Calculated properties

When tetragonal Mn<sub>2</sub>Rh<sub>9</sub>Ru [P4/mmm] is calculated with r2SCAN, the average Bader charge of Mn is 0.90 e, the average Bader charge of Ru is 0.25 e and the average Bader charge of Rh is -0.23 e.
When orthorhombic Au<sub>3</sub>La<sub>2</sub>Sn [Pmm2] is calculated with r2SCAN, the absorption cross section per particle volume (C<sub>abs</sub>/V) for a small sphere immersed in water, 400 to 700 nm is 21 μm²/μm³ and the absorption cross section per particle volume (C<sub>abs</sub>/V) for a small sphere immersed in water, 700 to 1350 nm is 7.2 μm²/μm³.